Calculated properties

wurtzite AlN [P63mc], Zn on Al's site next to Zn on Al's site, charge +1, spin 3/2, about Cs symmetry, nucleus: N with 3 Al at 1.87 to 1.91 Å and 1 Zn at 1.98 Å, 3.26 Å from the atom with the most spin, mean of 2 alike / HSE06 / isotropic ¹⁴N hfcc: 3.03 MHz / axial part b of the ¹⁴N hyperfine interaction (A∥ = a_iso + 2b): 3.73 MHz / e²Qq/h (¹⁴N): 2.38 MHz / quadrupole asymmetry parameter: 0.19 / spin density integrated over the atom's Voronoi cell: 0.247 electrons / spin-up minus spin-down s occupation in the atom's PAW sphere: 0.007 electrons